First-principles data

[PBEsol on r2SCAN+rVV10 geometries] perovskite SrZrO3 with 1 Sc for Zr and 1 interstitial H in 8 formula units, lowest arrangement found, stress-free, space group P1, pseudocubic axes a ≤ b ≤ c (remark: not checked against measurements): mean Born effective charge of Sc along a = 4.48 e, mean Born effective charge of Sc along b = 4.58 e, mean Born effective charge of Sc along c = 3.87 e, mean Born effective charge of O along a = -2.76 e, mean Born effective charge of O along b = -2.75 e, mean Born effective charge of O along c = -2.70 e